LaGeBO5 (space group P31) | r2SCAN | elastic constant C15 -0.5 GPa
PbPtF6 (space group R-3m), electron carriers | HSE06 + SOC | thermoelectric power at room temperature and a carrier density of 1e+18 cm⁻³ -440 μV K⁻¹ | thermoelectric power at room temperature and a carrier density of 1e+19 cm⁻³ -247 μV K⁻¹ | thermoelectric power at room temperature and a carrier density of 1e+20 cm⁻³ -93 μV K⁻¹ | thermoelectric power at room temperature and a carrier density of 1e+21 cm⁻³ -39 μV K⁻¹
rhombohedral lanthanum tungsten nitride | r2SCAN | band center of the strongest IR absorption 257 cm^-1 | integrated molar absorption coefficient of the strongest IR band 7859 km/mol | sum of infrared (IR) band intensities 16269 km/mol | highest polar longitudinal optical phonon frequency 825 cm^-1
2H-silicon | r2SCAN | Si root mean square displacement (1D RMSD) at 0 K 0.048 Å
O3-sodium cobalt oxide (space group R-3m), temp. 600 K | r2SCAN+U | κ_lat 17 W/(m K) | phonon thermal conductivity of the isotopically pure crystal 17 W/(m K) | lattice thermal conductivity at a crystallite size of 100 nm 14 W/(m K) | phonon thermal diffusivity D_ph 4.2 mm²/s | constant-volume heat capacity 4.08 MJ/(m³ K) | heat-capacity-weighted mean anharmonic linewidth relative to frequency (%) 1.9
CsNaTe (space group P4/nmm) | r2SCAN+rVV10 | heat capacity per unit mass at constant volume and 298 K 0.259 J g⁻¹ K⁻¹
Nb3Sb2Te5 (space group I-43m), holes | HSE06 + SOC | thermoelectric power at 900 K and a carrier density of 1e+18 cm⁻³ 664 μV K⁻¹ | thermoelectric power at 900 K and a carrier density of 1e+19 cm⁻³ 547 μV K⁻¹ | thermoelectric power at 900 K and a carrier density of 1e+20 cm⁻³ 350 μV K⁻¹ | thermoelectric power at 900 K and a carrier density of 1e+21 cm⁻³ 155 μV K⁻¹
Sr3Pd2P4 (space group C2/m) | r2SCAN | intrinsic resistivity at 300 K 84.0 uOhm cm
CoSn2O5 (space group Cmcm), at 300 K | r2SCAN+U | 50% thermal conductivity accumulation frequency 59 cm^-1 | 90% thermal conductivity accumulation frequency 190 cm^-1
HoCrTeO6 (space group P-31c), temp. 600 K | r2SCAN+U | 100 × F_cubic/F_harmonic at classical thermal displacements 19 | percentage contribution of four-phonon processes to the scattering of heat-carrying phonons 8 | percentage of κ_lat carried by phonon coherences 7
ZnMnTi(PO4)3 (space group Cc), at 300 K | r2SCAN+U | κ_ph ∥ a 1.1 W/(m K) | lattice contribution to the b-axis thermal conductivity 1.3 W/(m K) | κ_lat (c axis) 1.0 W/(m K)
ZrGe2O6 (space group P-31m) | r2SCAN | ε_s 20.5